r2SCAN+rVV10 predicts that a single Cu adatom on Cu(111) with the in-plane lattice expanded by 3% in both directions has a nearest Cu neighbor distance in the transition-state geometry of the most favorable hop of 2.29 Å, a saddle-point height over the outermost atom of the clean surface, lowest-energy hopping path of 1.75 Å, a Bader charge at the saddle point for the most favorable hop of 0.01 e and an unsigned Hirshfeld spin moment of the adatom in the transition state for the easiest hop of 0.00 μB.